diamond cubic silicon; HSE06 hybrid DFT; d(Si–Si) for the 4 nearest Si neighbours 2.35 angstrom; Si–Si stretching force constant for the 4 nearest Si neighbors 8.1 eV/Å²